tetragonal Ga1 Pd6 Sb1 in P4/mmm
functional: HSE06
theoretical energy gap: 0.00 eV